Simulation summary

When Ba2Pt3CuSn4 [P-4m2] is calculated with DFT (r2SCAN), the electronic density of states N(EF) with SO coupling is 0.48 per eV per atom.
When SrCaBi4 [Pm] is calculated with r2SCAN+rVV10, the electronic density of states N(EF) with SO coupling is 0.27 per eV per atom.
When ScWB₄ (scandium tungsten boride) [#191] is calculated with DFT (r2SCAN), the electronic density of states N(EF) with SO coupling is 0.27 per eV per atom and the E_coh (SOC) is 6.68 eV atom⁻¹.
When Zr₂NbIr intermetallic [#123] is calculated with DFT (r2SCAN), the electronic density of states N(EF) with SO coupling is 1.16 per eV per atom and the E_coh (SOC) is 6.43 eV atom⁻¹.
We ran DFT (r2SCAN) on BaMg₂AgAu intermetallic [#107] and found that its electronic density of states N(EF) with SO coupling is 0.47 per eV per atom.
When SrAu₂BiSb (strontium gold bismuth antimonide) [#11] is calculated with r2SCAN+rVV10, the electronic density of states N(EF) with SO coupling is 0.24 per eV per atom.
When Sr2Pt4CuSb3 [P-4m2] is calculated with DFT (r2SCAN), the electronic density of states N(EF) with SO coupling is 0.39 per eV per atom.
We ran DFT (r2SCAN) on Ta₆InSb (tantalum indium antimonide) [#200] and found that its electronic density of states N(EF) with SO coupling is 1.25 per eV per atom.
When Ac₂Fe₂Ge₂C [#12] is calculated with DFT (r2SCAN), the electronic density of states N(EF) with SO coupling is 0.12 per eV per atom.
We ran DFT (r2SCAN) on NiPd₇Pt₄ intermetallic [#164] and found that its electronic density of states N(EF) with SO coupling is 1.41 per eV per atom.
When Pd3Cu2Au4 [C2/m] is calculated with DFT (r2SCAN), the electronic density of states N(EF) with SO coupling is 0.34 per eV per atom.
When Y₂Rh₃IrSi₄ (yttrium rhodium iridium silicide) [#115] is calculated with DFT (r2SCAN), the electronic density of states N(EF) with SO coupling is 0.40 per eV per atom and the E_coh (SOC) is 6.08 eV atom⁻¹.
We ran DFT (r2SCAN) on NbIr2Pt [P4/mmm] and found that its electronic density of states N(EF) with SO coupling is 0.60 per eV per atom and its E_coh (SOC) is 6.69 eV atom⁻¹.
We ran DFT (r2SCAN) on ordered Mg₂.₅Zn₀.₅Au₂ [#123] and found that its electronic density of states N(EF) with SO coupling is 0.27 per eV per atom.
When ordered W₀.₈Mo₀.₂ [#87] is calculated with DFT (r2SCAN), the electronic density of states N(EF) with SO coupling is 0.39 per eV per atom.
When CaSc5Au6 [Immm] is calculated with DFT (r2SCAN), the electronic density of states N(EF) with SO coupling is 0.64 per eV per atom.